compound & case & theory & remark & result \\
\hline
reaction Ru(chd)* + O* → Ru* + cyclo[CH(O)CH2CH2CHCHCH]* on Ru(0001) & chd: 1,3-cyclohexadiene & r2SCAN+rVV10//rev-vdW-DF2 & the same calculation in rev-vdW-DF2 missed its lab check & barrier height from the separately adsorbed reactants 2.31 eV \\
hexagonal 2H-MoS2 (P63/mmc) with Mo sites 4.17% occupied by V (7.7×10²⁰ dopants/cm³) & non-SOC calculation, bulk layered phase, ordered array of charge-neutral dopants, undoped lattice constants from r2SCAN+rVV10 & HSE06 on r2SCAN+rVV10 geometries & this method missed its lab check & conductivity effective mass along c for the undoped host with rigid bands at the same hole concentration 0.991 m0; m_opt,⊥c of the pristine host under rigid-band hole doping to the same carrier concentration 0.732 m0 \\